{"formula": "anti-ReO3 copper nitride", "case": "Cu-site Mg, site fraction 1/24", "xc": "DFT (r2SCAN)", "remark": "doubtful", "ΔE_sub [eV]": -0.6}
{"formula": "L12 TiPt3", "sg": "Pm-3m", "case": "Y substituting for Pt, 1 in 24", "xc": "DFT-PBEsol", "ΔE_sub [eV]": 1.3}
{"formula": "cubic Ti3Sn", "sg": "Pm-3m", "case": "Sn-site Cd, site fraction 1/8", "xc": "hybrid DFT (HSE06)", "ΔE_sub [eV]": 1.5}
{"formula": "monoclinic Sr3Pd7Si2", "sg": "C2/m", "case": "Si-site As, site fraction 1/6", "xc": "DFT-PBEsol", "ΔE_sub [eV]": 0.7}
{"formula": "orthorhombic Cu2ZnSiS2Te2", "sg": "Fmm2", "case": "S-site Se, site fraction 1/8", "xc": "r²SCAN+D4", "ΔE_sub [eV]": 0.4}
{"formula": "D019 MoIr3", "case": "Mo-site Ag, site fraction 1/6", "xc": "OFR2", "remark": "doubtful: it includes the strain energy of another functional's geometry", "ΔE_sub [eV]": 2.5}
{"formula": "tetragonal platinum(II) sulfide (PtS)", "sg": "P42/mmc", "case": "Pt-site vanadium, site fraction 1/16", "xc": "DFT (r2SCAN)", "ΔE_sub [eV]": -0.4}
{"formula": "beta-lithium phosphate", "case": "O-site Br (site 3 of 3), site fraction 1/16", "xc": "DFT-PBEsol", "ΔE_sub [eV]": 6.2}
{"formula": "orthorhombic TaW6Mo", "sg": "Cmmm", "case": "Mo-site Pb, site fraction 1/4", "xc": "DFT-PBEsol", "ΔE_sub [eV]": 3.4}
{"formula": "rhombohedral Zn3In2Se6", "sg": "R3", "case": "In-site Pb (site 2 of 2), site fraction 1/6", "xc": "DFT-PBEsol", "remark": "doubtful", "ΔE_sub [eV]": 1.2}
{"formula": "Ta5Rh", "sg": "P4/mmm", "case": "Mn substituting for Ta (site 2 of 3), 1 in 20", "xc": "hybrid DFT (HSE06)", "ΔE_sub [eV]": 0.5}
{"formula": "BaCaAg2Zn2", "sg": "C2/m", "case": "Sr substituting for Ca, 1 in 4", "xc": "vdW-DF-C09", "remark": "doubtful: it includes the strain energy of another functional's geometry", "ΔE_sub [eV]": 0.5}